Simulation summary

GGA-PBEsol run on L12 PtNi3 (space group Pm-3m), biaxially strained by +1% in the (001) plane finished: average DOS within approximately ±0.2 eV of the Fermi level = 1.613 states/eV per atom, mean Fermi velocity ⟨vF⟩ = 2.573 10⁵ m/s, spin polarization ratio near the Fermi energy = -63.48 %, maximum site-projected spin moment = 0.727 μ_B, energy relative to the unstrained structure = 2.119 meV/atom, avg. in-plane stress (+ = tension) = 2.813 GPa
DSH+SOC run on Cs2KInBrCl3 (space group Pm) finished: computed E_gap = 5.4 eV
WC run on ordered CuGa0.5In1.5 (space group P-4m2) finished: E_f = 0.0 eV/atom
HSE run on CaMg2N2O8 (space group P-3) finished: computed smallest valence-to-conduction band gap at the same k-point = 6.859 eV, single-crystal elastic constant C11 = 84.38 GPa, single-crystal elastic constant C12 = 101.1 GPa, single-crystal elastic constant C13 = 69.49 GPa, single-crystal elastic constant C33 = 164.8 GPa, single-crystal elastic constant C44 = 0.85 GPa
MS2 run on Al2BAs3 (space group P3m1) finished: V/N = 20 Å3/atom
r²SCAN run on In5Ga2Sb7 (space group R3m) finished: lowest q = 0 optical phonon frequency ν_opt (minus sign if imaginary) = 21.72 1/cm, lattice thermal conductivity at 300 K, averaged over x, y and z = 10.00 W/(m K), in-plane (⊥ c) lattice thermal conductivity at 300 K = 10.91 W/(m K), κL along the c axis at 300 K = 8.185 W/(m K), isotropic average of the lattice thermal conductivity tensor at 300 K in the absence of isotopic disorder = 10.07 W/(m K)
r²SCAN run on ScAuS2 (space group R3m) finished: orientationally averaged effective hole mass (harmonic average) = 0.439 m0
AM05 run on RuNi2Si3 (space group P4/mmm), cell parameters taken from RuNi2Ga3 finished: average DOS within approximately ±0.2 eV of the Fermi level = 0.310 states/eV per atom
TM run on Al2SiTe (space group I-42d), [001], [100] shear strain component = +2.25% finished: energy relative to the unstrained structure = 1.542 meV/atom, shear stress component = 0.849 GPa
MS-B86bl run on Co3Si (space group P6_3/mmc), uniaxial [0001] strain of +2.4%, laterally clamped finished: computed E_gap = 0.0 eV [experimental value: unstrained Co3Si (phase not stated): band gap = 0 eV (metallic, no gap)]
HISS run on Ba2Sn3O8 (space group C2/m), biaxially strained by +0.75% in the (001) plane finished: lowest q = 0 optical phonon frequency ν_opt (minus sign if imaginary) = 100.2 1/cm
HSE run on ordered KNa0.25Li0.75S0.5Se0.5 (space group Fmm2) finished: computed E_gap = 3.6 eV
WC run on ordered Cd0.4Zn0.6O (space group Imm2) (remark: doubtful: it includes the strain energy of another functional's geometry) finished: E_f = -1.3 eV/atom
PET-OMAD-S (machine-learned potential) run on ordered Mg0.25Zn0.75S0.5Se0.5 (space group Amm2) finished: lattice thermal conductivity at 300 K, averaged over x, y and z = 10.28 W/(m K), isotropic average of the lattice thermal conductivity tensor at 300 K in the absence of isotopic disorder = 10.72 W/(m K)
N12 run on Cu2SnSiO6 (space group Pmm2), +0.75% shear strain between [100] and [010] (remark: not the ground state) finished: net spin moment = 0.2 μB/atom
PET-OMat-S (machine-learned potential) run on chalcopyrite LiAlTe2 finished: V/N = 31 Å3/atom